{"compound": "ordered Ba2.5Ca0.5Mg2", "space_group": "P4/mmm", "method": "MACE-MPA-0 (machine-learned potential)", "remark": "without LO-TO splitting", "top optical phonon [cm⁻¹]": 149}
{"compound": "ordered Ti2CS0.5Se0.5(11-20) surface", "space_group": "P-6m2", "system": "d_slab = 6.4 Å", "method": "DFT-HSE06", "theoretical band gap [eV]": 0.0}
{"compound": "TiAl (titanium monoaluminide)", "space_group": "R-3m", "system": "(10-11) facet, d_slab = 10.0 Å", "method": "DFT-PBEsol", "surface energy [J/m²]": 1.6}
{"compound": "HfTiNiSi2(1 0 0) surface", "space_group": "I-4m2", "system": "d_slab = 7.6 Å", "method": "PET-OMat-S+D3(BJ) (machine-learned potential)", "surface energy [J/m²]": 2.3}
{"compound": "NbCoAl", "space_group": "I4mm", "system": "V substituting for Nb, 1 in 9", "method": "DFT-r2SCAN", "substitution energy [eV]": 0.2}
{"compound": "YScIn6", "space_group": "P4/mmm", "system": "Pb substituting for In (next to 8 In and 4 Y), 1 in 24", "method": "DFT-PBEsol", "density of states within about 0.4 eV of the Fermi level [states/eV per atom]": 0.424}
{"compound": "La2SiO5 (lanthanum monosilicate)", "space_group": "P2_1/c", "system": "point defect B_Si, substituted fraction x = 1/4", "method": "DFT-HSE06", "substitution energy [eV]": 4.0}
{"compound": "half-Heusler HfPtPb(1 1 0) surface", "system": "d_slab = 4.5 Å", "method": "DFT-HSE06", "electron affinity [eV]": 3.6}
{"compound": "ordered W0.5Mo0.5S0.25Te1.75", "space_group": "P3m1", "system": "point defect Cr_W (next to 6 Te), substituted fraction x = 1/6", "method": "r2SCAN+rVV10", "substitution energy [eV]": 0.4}
{"compound": "trigonal lithium potassium sulphate", "system": "point defect Zn_Li, substituted fraction x = 1/6", "method": "DFT-HSE06", "lattice constant a [Å]": 5.181, "lattice constant c [Å]": 8.815, "mean distance from the doped site to its 4 nearest neighbours [Å]": 2.325, "change in volume per atom [%]": 1.984}
{"compound": "scheelite-type CaMoO4", "space_group": "I41/a", "method": "PET-OMat-S (machine-learned potential)", "shear modulus (Hill average) [GPa]": 31.93, "Young's modulus (Hill average) [GPa]": 83.57, "elastic constant C11 [GPa]": 125.7, "elastic constant C12 [GPa]": 55.84, "elastic constant C13 [GPa]": 46.07, "elastic constant C33 [GPa]": 110.8, "experimental value": "shear modulus = 40 GPa (tetragonal, single crystal, 298 K, Hill average of single-crystal constants, adiabatic, ultrasonic pulse), Young's modulus = 103 GPa, C11 = 144.7 GPa (single crystal), C12 = 64.8 GPa (single crystal, 293 K), C13 = 44.8 GPa (single crystal, 293 K), C33 = 126 GPa (single crystal, 293 K)"}
{"compound": "SnPO3F (stannous monofluorophosphate)", "space_group": "P2_1/c", "system": "free-standing 2D crystal, 1 layer thick", "method": "r2SCAN+rVV10", "electron affinity [eV]": 2.6}
{"compound": "ordered HfNiSi0.5Ge1.5", "space_group": "Pm", "method": "PET-OMat-S (machine-learned potential)", "energy of mixing from HfNiSi2 and HfNiGe2 in the Cmcm structure [meV/atom]": 11.51}
{"compound": "ordered Ge0.5Si0.5O2(0 0 1) surface", "space_group": "P-42_1m", "system": "d_slab = 5.6 Å", "method": "DFT (LDA)", "electron affinity [eV]": 5.4}
{"compound": "ordered Mg0.5Zn0.25Cd0.25S", "space_group": "Cm", "method": "SevenNet-0 (machine-learned potential)", "volume [Å³ per atom]": 23}
{"compound": "Mg2ZrTiO6", "space_group": "P21/c", "method": "optPBE-vdW", "remark": "doubtful: it includes the strain energy of another functional's geometry", "energy of mixing from MgTiO3 and MgZrO3 in the Pnma structure [meV/atom]": 12.86}
{"compound": "BeLa3CrS7", "space_group": "P63", "system": "neutral S vacancy (site 3 of 3), 24-atom cell", "method": "DFT-r2SCAN", "remark": "not the ground state", "net spin moment of the cell [μB]": 8, "largest spin moment on one atom [μB]": 3.521}
{"compound": "Cu2Sb3(10-11) surface", "space_group": "R-3c", "system": "d_slab = 14.0 Å", "method": "DFT-PBEsol", "density of states within about 0.2 eV of the Fermi level [states/eV per atom]": 0.432}
{"compound": "Ga2Al4N3P3", "space_group": "Cm", "method": "DFT-r2SCAN", "theoretical widest gap near the Fermi level [eV]": 0.594, "theoretical gap between filled and empty levels [eV]": 0.594}
{"compound": "tetragonal PbTiO3", "space_group": "P4mm", "system": "V substituting for Ti, 1 in 8", "method": "DD-RSH-CAM", "theoretical widest gap near the Fermi level [eV]": 3.919, "theoretical gap between filled and empty levels [eV]": 3.919, "net spin moment of the cell [μB]": 1, "largest spin moment on one atom [μB]": 0.828}
{"compound": "Cs3Au2I", "space_group": "P4/mmm", "system": "point defect V_Au (q = 0), calculated in a cell of 24 atoms", "method": "DFT-PBEsol", "remark": "doubtful", "net spin moment of the cell [μB]": 0.482, "largest spin moment on one atom [μB]": 0.005}
{"compound": "Ti8ZnSb2", "space_group": "C2/m", "system": "(001) surface, 19.1 Å film", "method": "DFT-PBEsol", "density of states within about 0.2 eV of the Fermi level [states/eV per atom]": 1.315}
{"compound": "ordered Cd0.25Zn0.75Se0.5Te0.5", "space_group": "P3m1", "system": "point defect Sb_Te (next to 3 Cd and 1 Zn), x_Sb = 12.5%", "method": "DFT-PBEsol", "remark": "doubtful: the moment doesn't fit the electron count, so bands are partly filled on this k-mesh", "net spin moment of the cell [μB]": 0.667, "largest spin moment on one atom [μB]": 0.153}
{"compound": "Y3CoTe", "space_group": "P21/m", "system": "(010) surface, 5.8 Å film", "method": "HISS+SOC", "remark": "doubtful: it includes the strain energy of another functional's geometry", "surface energy [J/m²]": 0.9}